Calculated properties

Compound, Symmetry, Case, Method, Lattice thermal conductivity within one 100 nm grain (a) [W/(m K)], Lattice thermal conductivity within one 100 nm grain (b) [W/(m K)], Lattice thermal conductivity within one 100 nm grain (c) [W/(m K)]
AuS, C2/m, at a temperature of 600 K, r²SCAN+rVV10, 0.93, 9.0, 3.7